Calculated properties

Task: estimate the LAK on r2SCAN geometries result for an O atom (bonded to 1 In and 2 Ga; 2.67 Å from the defect) at an O vacancy holding one H (charge -1; as H on metal; the missing O was bonded to 2 In, 1 Ga and 1 Zn; nearest metals Zn at 1.6 Å, In at 2.0 Å, In at 2.7 Å, Ga at 3.3 Å and Zn at 3.4 Å) in a-InGaZnO4 (low density, 5.53 g/cc) (remark: such values missed their lab check; a learned potential made the glass; metals trap two of the electrons, and in HSE06 such forms are almost never as stable as charge +1; includes a lasting rearrangement of the glass; the sign means little, as η is near 1).
Answer: ¹⁷O quadrupole coupling C_Q (eQV_zz/h) -3.40 MHz